Computed values

Q: What does vdW-DF-cx give for Ba₂ReH₇ (space group #8) (remark: without LO-TO splitting)?
A: The highest zone-center phonon frequency is 2002 cm-1.

Q: What does SevenNet-l3i5 (machine-learned potential) give for Sc₆O (space group #162) (-4.5% [0001] uniaxial strain, lateral dimensions fixed) (remark: without LO-TO splitting)?
A: The highest zone-center phonon frequency is 462 cm-1.

Task: estimate the PBEsol result for Ga₂Sc₂AlN₅ (space group #160) (remark: without LO-TO splitting).
Answer: highest zone-center phonon frequency 711 cm-1

Q: What does PET-MAD-S 1.6 (machine-learned potential) give for NaKTa2S4 (space group P-3m1) (remark: without LO-TO splitting)?
A: The highest zone-center phonon frequency is 361 cm-1.